{"compound": "AlN", "space_group": "P63mc", "system": "ordered alloy with Ga on 1 of 8 Al sites, wurtzite structure, neutral Al7GaN8 cell of symmetry P3m1", "method": "RPBE", "average lattice constant a (per host unit cell) [Å]": 3.157, "mean cell parameter c, normalised to the host cell [Å]": 5.080}